At the DD-RSH-CAM level, an As-for-O substitution in ordered Hf0.5Zr0.5O2 (space group P-1) (ordered alloy, Wyckoff position 2i with 1 Hf, 2 Zr and 1 O neighbors at an average distance of 2.20 Å) shows a nearest-neighbour As–Hf distance, charge state -1 of 2.47 Å and an As dopant offset from the lattice site at q = -1 of 1.00 Å.